First-principles data

| compound | theory | remark | energy of the transition state relative to the gas-phase reactant [eV] |
|---|---|---|---|
| reaction Ti(CH3)2Cp2* → Ti(CH3)Cp2* + CH3* on Si-terminated C54-TiSi2(111) | RPBE//rev-vdW-DF2 | the barrier may be too low, as DFT didn't follow the whole path | 0.50 |